Computed values

[PBE0-D3(BJ)//ωB97X-D3(BJ)] the gas-phase dissociative electron attachment e⁻ + MoF5(NH2) → MoF5 + NH2⁻ (remark: not checked against measurements): thermochemical threshold energy at 0 K = 1.57 eV
[B2GP-PLYP-D3(BJ)//ωB97X-D3(BJ)] the gas-phase ion-pair formation e⁻ + GaHCl2 → GaCl2⁺ + H⁻ + e⁻ (remark: not checked against measurements): thermochemical threshold energy at 0 K = 10.80 eV
[PBE0-D3(BJ)//ωB97X-D3(BJ)] electron-induced dipolar dissociation (DD) of an isolated Re(OH) molecule into Re⁺ and [OH]⁻ (remark: not checked against measurements; includes a large, rough spin-orbit shift): thermochemical threshold energy at 0 K = 9.52 eV
[B2GP-PLYP-D3(BJ)//ωB97X-D3(BJ)] gas-phase dissociative electron attachment e⁻ + SnF4(SMe2) → SnF4⁻ + Me2S (remark: not checked against measurements): thermochemical threshold energy at 0 K = -1.43 eV
[PBE0-D3(BJ)//ωB97X-D3(BJ)] the gas-phase dissociative ionization e⁻ + PF2Br → PFBr⁺ + F + 2 e⁻ (remark: not checked against measurements): thermochemical threshold energy at 0 K = 13.78 eV
[r2SCAN-D4//ωB97X-D3(BJ)] the gas-phase dissociative ionization e⁻ + SnH2 → SnH⁺ + H + 2 e⁻ (remark: not checked against measurements): thermochemical threshold energy at 0 K = 9.99 eV
[B2GP-PLYP-D3(BJ)//ωB97X-D3(BJ)] gas-phase dissociative ionization e⁻ + Ag(PMe3) → Ag + PMe3⁺ + 2 e⁻ (remark: not checked against measurements): thermochemical threshold energy at 0 K = 8.23 eV
[ωB97M-V//ωB97X-D3(BJ)] gas-phase dissociative electron attachment e⁻ + iBu → iPr⁻ + CH2, parent molecule: isobutyl radical (remark: not checked against measurements): thermochemical threshold energy at 0 K = 4.38 eV